bare Ir(111), surface Ir atom (bonded to 9 Ir, and to O of the adsorbate; level with the adsorbate-free surface's top heavy atom) beside intact adsorbed H2O, coverage 0.98 per nm²
functional: RPBE ΔSCF on r2SCAN+rVV10 geometries
core-level Ir 4f7/2 binding energy (from the Fermi level, calibrated to one measured line): 60.61 eV
core-level Ir 4f7/2 binding-energy shift (relative to the substrate's own line): -0.19 eV